Calculated properties

At the HSE06 ΔSCF on r2SCAN+rVV10 geometries level, an N atom (bonded to 2 C and In, and to Ga of the surface; one of 2 alike) of intact adsorbed In(NMe2)3 on amorphous InGaZnO4 with 6.9 OH groups/nm² (at a coverage of 0.86/nm²) (remark: its lab check passed, but had no case like this; one small patch, and a learned potential made the glass; the surface is metastable, as it has a lower form) shows a N 1s BE (vs. E_vac of the adsorbate-free surface, one-point calibration to experiment) of 404.02 eV. At the harmonic transition-state theory on r2SCAN+rVV10//rev-vdW-DF2 level, the reaction SiH3Cl* → SiH2Cl* + H* on Si-terminated tetragonal WSi2(112) precovered with 4.8 CH3 per nm² (1.24 nm² cell) (remark: the same calculation in rev-vdW-DF2 missed its lab check on clean surfaces' barriers; the surface itself rearranges; the layer rearranges into a higher form than its reference, and a lower one may exist) shows a log10 k_fwd (s⁻¹) at 200 °C of -2.1, a log10 k_fwd (s⁻¹) at 300 °C of 0.4, a log10 k_fwd (s⁻¹) at 400 °C of 2.2, a base-10 logarithm of the per-site reverse rate constant in s⁻¹ at 300 °C and unit coverages of -1.5 and a log₁₀ of the reaction probability per gas-surface collision at 300 °C, without blocking by the layer of -13.1. At the r2SCAN with semicore states level, an O atom (bonded to 4 In at 2.12 to 2.33 Å) in amorphous InGaO_x (In/Ga = 1/1) (pristine structure from quench run 6) (remark: such values missed their lab check; a learned potential made the glass) shows a C_Q(¹⁷O) of 0.60 MHz. According to r2SCAN+rVV10, a top Ni atom (originally bonded to 5 F) carrying 2 NMe2 (the surface has 2 F fewer) on NiF2(110) (1.20 nm² cell) has a Ni Bader charge of 1.18 e, a sum of the Bader charges of the ligands of -0.87 e, an outward shift of the Ni atom of 1.94 Å, a minimum Ni-surface bond length of 1.98 Å and a number of bonds anchoring the nickel atom to the surface that remain of 2. At the r2SCAN with a full core hole level, an O atom (neighbours Zn at 1.96 Å (which has 4 O), In at 2.15 Å (5 O), In at 2.15 Å (4 O), Zn at 2.21 Å (5 O); 2.2 Å from the defect) at an O vacancy (charge +2; the missing O was bonded to 1 In and 3 Zn; nearest metals Zn at 2.0 Å, Zn at 2.1 Å, Zn at 2.5 Å, In at 2.8 Å and In at 2.9 Å) in amorphous InZnO_x (In/Zn = 1/2) (1 eV broadening, energies calibrated against the measured ZnO peak) (remark: not checked against measurements; a learned potential made the glass; includes a lasting rearrangement of the glass) shows an O K-edge σ_abs at peak 1 of 4 of 0.83 Mb, an O K-edge absorption cross section at the 2nd of 4 peaks of 0.74 Mb, an O K-edge NEXAFS cross section at the 3rd of 4 maxima of 0.93 Mb and a cross section at the 4th of 4 maxima in the O K-edge XANES of 0.40 Mb. According to r2SCAN with semicore states, an O atom (bonded to 3 In at 2.07 to 2.20 Å) in amorphous InZnO_x (In/Zn = 5/1) (pristine structure from quench run 6) (remark: such values missed their lab check; a learned potential made the glass) has a C_Q(¹⁷O) of 2.30 MHz. At the B3LYP-D4/C-PCM level, the intermediate in the aqueous cleavage of the Si-O bond of Si(OH)3-OH by HF2⁻ (2 further explicit waters, etchant at 1 mol/L, associative path; at this point: adduct) shows an interatomic distance r(Si-O) for the bond to the departing group of 1.759 Å, a length of the new Si-F bond of 1.757 Å and an entering group–reaction centre–leaving group bond angle of 179 deg. According to optB88-vdW//rev-vdW-DF2, Al(iPr-amd)I2 adsorbed on Al/Cu-terminated θ-CuAl2(101) (iPr-amd: N,N'-diisopropylacetamidinate) (remark: the same calculation in rev-vdW-DF2 missed its lab check; some starts fell apart, so it may be short-lived) has an adsorption energy, with more negative values meaning stronger binding of -1.46 eV and a ΔEf (vs. Al(s), CH4(g), NH3(g), HI(g), H2(g)) of 1.44 eV. According to HSE06 (partly with r2SCAN force constants) + T-matrix, Fe at an interstitial site in AlN (charge state +3, 1 unpaired electron) (remark: not checked against measurements; the defect's scattering is probably a little low; a charged defect's resonance can depend on the cell's size; leaves out scattering by the defect's spin or reorientation) has a lowest phonon scattering resonance frequency (sharp or broad) from phase-shift analysis of 5.7 THz. According to r2SCAN+rVV10, the reaction Si-C + H2 → Si-H + H-C of one molecule with one Si-C bond in amorphous Si46N32C26H28 (SiCN:H, [H] = 21 at.%) (at one 2.03 Å bond picked for a low transition state, with the attacked Si bonded to 2 N and 2 C, and the leaving C to 4 Si at angles of 112°, 121° and 131° to the bond, at the transition state) (remark: the glass is a bond-switching model; other bonds change too) has an imaginary frequency ν‡ with the rest of the glass network frozen of 1260 cm-1, a separation between the Si under attack and the departing C of 2.35 Å, an internuclear distance r between the target silicon and the molecule's hydrogen atom that attacks it of 1.74 Å, an attacking hydrogen–transferred hydrogen separation of 0.99 Å and an internuclear distance r from the migrating H to the leaving-group C of 1.50 Å. According to r2SCAN+rVV10, the band of the rock of CH3 bonded to Si (the highest in wavenumber of 4 such; 3 modes per cell) at the reacting site after the step N-H* + SiMe3(NMe2) → N-SiMe3* + HNMe2 on amorphous Si3N4 with 4.3 NH2 and 4.3 NH per nm² (1.2 nm² cell) (remark: such values missed their lab check in r2SCAN+rVV10; one small patch, and a learned potential made the glass; the product may have lower forms) has a ν̃_harm of the band's lowest-wavenumber component of 836 cm-1, an ω_harm (highest mode of the band) of 873 cm-1, a harmonic frequency (E ⊥ surface) of 870 cm-1 and an ω_harm (E ∥ surface) of 853 cm-1. At the rev-vdW-DF2 level, the band of the antisymmetric deformation of CH3 bonded to N (mixed with the umbrella of CH3 bonded to N; the higher in wavenumber of 2 such; 2 modes per cell) at the reacting site after the step SiMe3(NMe2) → SiMe3* + NMe2* on pristine m-ZrO2(-111) surface (cell area 1.3 nm²) (remark: such values missed their lab check in r2SCAN+rVV10; the product may have lower forms) shows an intensity-weighted mean harmonic frequency of 1483 cm-1. At the DFT-PBEsol level, Ar at an interstitial site in InP (lowest-energy structure on the migration pathway) (remark: a rival form or path lies close; the same calculation in r2SCAN missed its lab check) shows a relaxation volume in charge state 0 of 24.5 Å^3. At the r2SCAN on r2SCAN+rVV10 geometries level, a Si atom (bonded to 3 C and Cl) of intact adsorbed SiMe3Cl on fluorinated m-HfO2(001) with 7.6 bridging F/nm² (at a coverage of 0.95/nm²) (remark: one of several forms of this termination; the surface is metastable, as it has a lower form; at best metastable, as a reacted form is lower) shows a Bader charge on Si in the ground state of 2.79 e, a Bader charge on Si in the core-hole state, including the charge of the hole of 1.88 e and a screening electrons gained by the adsorbate with the core hole (Bader count, which overstates charge transfer) of 0.08. According to DFT (r2SCAN), an O atom (bonded to 2 Ga and 2 Zn; 3.09 Å from the defect) at an O vacancy (charge +2; the missing O was bonded to 2 Ga and 1 Zn; nearest metals Ga at 1.9 Å, Zn at 2.0 Å, Ga at 2.7 Å, Ga at 3.3 Å and Zn at 3.4 Å) in amorphous GaZnO_x (Ga/Zn = 1/1) (remark: such values missed their lab check; a learned potential made the glass) has a C_Q(¹⁷O) of -2.21 MHz and an EFG asymmetry parameter η of 0.26. According to DFT (r2SCAN), vacancy-assisted Sn migration in NbC (Fm-3m, cubic) (on the C sublattice, in a pair with one C vacancy) (remark: not checked against measurements) has a solute–vacancy binding enthalpy at 0 K (positive when the pair is bound) of -0.04 eV. According to ωB97X-D3(BJ), the reactant complex of the gas-phase protolysis Sc(acac)3 + HI → Sc(acac)2I + Hacac (singlet; Hacac: acetylacetone (enol), acac: acetylacetonate) has an entropy relative to the separated reactants at 298 K and 1 bar of -159.9 J/(mol K) and a Σq_Hirshfeld (atoms of reactant 1) of 0.37 e. According to r2SCAN+rVV10, the band of the symmetric C-H stretch of CH3 bonded to Si (3 modes per cell) at the reacting site after the step SiMe3(NMe2) → SiMe3* + NMe2* on Mo(110), with half a layer of O in threefold hollows (2×1) (1.1 nm² cell) (remark: not checked against measurements; the product may have lower forms) has a per-cell infrared absorption intensity for light polarized normal to the surface of 9.0 km/mol. At the B3LYP-D4/C-PCM level, the second intermediate state on the reaction path for Si–O bond rupture by HF in water-solvated Si(OH)2F-OSi(OH)3 (cluster model for SiO2) (1 further explicit water, etchant at 1 mol/L, associative path; at this point: adduct) shows an interatomic distance r(Si-O) for the bond to the departing group of 1.637 Å. At the ωB97M-V/SMD//B3LYP-D4 level, the intermediate along the H3O⁺-driven acid-hydrolysis pathway for cleaving the In-As linkage of In(OH)2(H2O)-AsH2 (cluster model for InAs) in aqueous medium (4 further explicit waters, etchant at 1 mol/L, hydrolysis; at this point: with the bond whole and no new group other than water on the metal) shows a Wiberg bond order between the central In and the leaving As of 0.53, a net atomic charge of the indium centre from intrinsic atomic orbitals of 1.47 e and a q_IAO(leaving As) of 0.30 e. At the r2SCAN+rVV10 level, a ferroelectric o-phase (Pca21) Hf0.5Zr0.5O2 (001) layer between two grounded Ti-terminated TiN (111) contacts (8 cation planes thick, ordered alloy, rock-salt TiN strained to fit the film, abrupt single-domain model, polarization counted from cubic fluorite, with Zr in place of all the outermost cations at its top interface, polarized toward the top interface, planes counted from the interface that the polarization points away from) (remark: not checked against measurements) shows an out-of-plane polar off-centering of cations relative to anions in cation plane 2 of 0.25 Å, an out-of-plane polar off-centering of cations relative to anions in cation plane 3 of 0.26 Å, an out-of-plane polar off-centering of cations relative to anions in cation plane 4 of 0.26 Å, an out-of-plane polar off-centering of cations relative to anions in cation plane 5 of 0.26 Å, an out-of-plane polar off-centering of cations relative to anions in cation plane 6 of 0.26 Å and an out-of-plane polar off-centering of cations relative to anions in cation plane 7 of 0.25 Å. According to DFT (r2SCAN), an O atom (bonded to 1 In, 1 Ga and 1 Zn; 3.78 Å from the defect) at interstitial H (charge -1; as a hydroxyl; nearest metals Ga at 2.5 Å, In at 2.7 Å, In at 2.8 Å, In at 3.0 Å and Ga at 3.0 Å) in non-crystalline In–Ga–Zn oxide with [In]:[Ga]:[Zn] = 2:3:1 (remark: not checked against measurements; a learned potential made the glass; it may ionize in a larger cell; metals trap two of the electrons, and in HSE06 such forms are almost never as stable as charge +1; without the cell's charged background, about 0.2 eV higher per unit of positive charge; with the core hole its sign may differ) has an initial-state ΔBE(O 1s) vs. the O mean in the defect-free film of -0.56 eV and a defect-induced initial-state shift in the O 1s binding energy of the same atom of 0.44 eV. According to r2SCAN+rVV10 on rev-vdW-DF2 geometries, an ordered monolayer of the sulfonic acid C6H6O3S (R-SO3H → RSO3* + H*, R = phenyl, H* on a surface anion) on unpassivated (10-10) face of wurtzite ZnO (3.98 molecules/nm², 2 per cell) (remark: this kind of calculation missed its lab check; such changes were mostly too negative) has a work function shift ΔΦ on coating (vacuum-level step, excluding band bending) of -0.72 eV. At the transition-state theory on PBE0-D3(BJ) on r2SCAN+rVV10 geometries level, one triplet O2 molecule in GeO2 glass (remark: not checked against measurements; a learned potential made the glass; the search can miss sites where the gas takes an electron or reacts; uncertain by an order of magnitude or more; a real film may be far more permeable; in some cells the barrier is only a lower bound for its path) shows a log10 P (P in mol m⁻¹ s⁻¹ Pa⁻¹, dilute gas, 25 °C, median of 5 cells) of -26.6, a log10 P (P in mol m⁻¹ s⁻¹ Pa⁻¹, dilute gas, 200 °C, median of 5 cells) of -22.4 and a log10 P (P in mol m⁻¹ s⁻¹ Pa⁻¹, dilute gas, 400 °C, median of 5 cells) of -20.2.